Computed values

Zr$_5$Hf$_3$C$_2$N$_6$ (space group Pm) / LDA (remark: doubtful: it includes the strain energy of another functional's geometry) / energy of mixing from Hf4CN3 and Zr4CN3 in the R-3m structure: 6.014 meV/atom